Simulation summary

c-silicon, substitutional Te dopant, charge +1, spin 1/2, about Td symmetry, nucleus: Si with 4 Si at 2.35 to 2.36 Å, 5.76 Å from the atom with the most spin, mean of 12 alike by PBEsol on HSE06 geometries (remark: probably depends on the cell's size; sensitive to the k-mesh) => spin-up minus spin-down electron count in the atom's Voronoi cell 0.005 electrons
a-In–Ga–Zn–O with cation ratio In:Ga:Zn = 3:1:1, In atom (neighbours O at 2.07, 2.12 and 2.15 Å; nearest metal Ga at 3.15 Å; 1.52 Å from the defect) with the most spin in its sphere at an O vacancy (charge +1; the missing O was bonded to 2 In and 1 Zn; nearest metals In at 1.5 Å, In at 2.5 Å, Zn at 2.7 Å, Ga at 3.2 Å and In at 3.5 Å) by DFT-r2SCAN (remark: a learned potential made the glass; this form is never the stable one in HSE06) => atomic s spin population ρs in the PAW sphere 0.200 electrons, p-orbital spin population in the atom's PAW sphere 0.105 electrons, spin-up minus spin-down d occupation in the atom's PAW sphere -0.007 electrons
low-density amorphous InGaZnO4 (4.75 g/cm³), O atom (bonded to 1 In, 1 Ga and 2 Zn; 3.39 Å from the defect) at interstitial H (charge +1; as a hydroxyl; nearest metals Zn at 2.3 Å, Zn at 2.4 Å, In at 2.6 Å, Zn at 2.7 Å and Ga at 2.9 Å) by DFT-r2SCAN (remark: such values missed their lab check; a learned potential made the glass) => ¹⁷O QCC (C_Q) -2.84 MHz, quadrupole asymmetry parameter η 0.37
tetragonal tantalum trialuminide in I4/mmm, D022 structure, in tension along [110], other stresses relaxed by DFT-r2SCAN => true axial stress σt under 15% tensile strain 24.8 GPa, true axial stress σt under 17.5% tensile strain 25.6 GPa, true axial stress σt under 20% tensile strain 25.4 GPa, true axial stress σt under 22.5% tensile strain 24.1 GPa